At the r²SCAN+U level, MnP2O7 [P-1, triclinic] shows a magnetic moment of 0.00 Bohr magnetons per atom. At the r2SCAN level, HfMnAu4 [P4/mmm, tetragonal] shows a magnetic moment of 0.71 Bohr magnetons per atom. At the r²SCAN+U+rVV10 level, KTl2CrBr6 [R-3] shows a magnetic moment of 0.30 Bohr magnetons per atom. At the r2SCAN level, Yb2Co17 [P63/mmc] shows a magnetic moment of 1.57 Bohr magnetons per atom. As measured, Yb2Co17 (P63/mmc) has a saturation moment per atom of 1.08 μB (Th2Ni17 type, 4.2 K). At the r²SCAN+U level, SrLaCoFeO6 [Cm, monoclinic] shows a magnetic moment of 0.60 Bohr magnetons per atom. At the r²SCAN+U+rVV10 level, Tl2MnTeO6 [P-31c] shows a magnetic moment of 0.00 Bohr magnetons per atom. According to r2SCAN, MnNp2N3 [Immm] has a magnetic moment of 0.65 Bohr magnetons per atom. At the r2SCAN level, Rb2NpO5 [P4/mmm, tetragonal] shows a magnetic moment of 0.00 Bohr magnetons per atom. At the r2SCAN level, V12Ga3Al [Pmmm] shows a magnetic moment of 0.00 Bohr magnetons per atom. According to r²SCAN+U, SnV2WO8 [Cmmm, orthorhombic] has a magnetic moment of 0.00 Bohr magnetons per atom. At the r²SCAN+rVV10 level, GaNb4Te6Se2 [Imm2] shows a magnetic moment of 0.08 Bohr magnetons per atom. At the r²SCAN+rVV10 level, RbTiPo2 [C2/c, monoclinic] shows a magnetic moment of 0.00 Bohr magnetons per atom. According to r2SCAN, Ni3In [I4/mmm, tetragonal] has a magnetic moment of 0.00 Bohr magnetons per atom. According to r²SCAN+U, Sr2Fe(PO4)3 [C2/c] has a magnetic moment of 0.00 Bohr magnetons per atom. According to r2SCAN, Ce3ThPu2P6 [C2/m, monoclinic] has a magnetic moment of 0.00 Bohr magnetons per atom. According to r2SCAN, La2FeRuAs2O2 [P-4m2] has a magnetic moment of 0.00 Bohr magnetons per atom.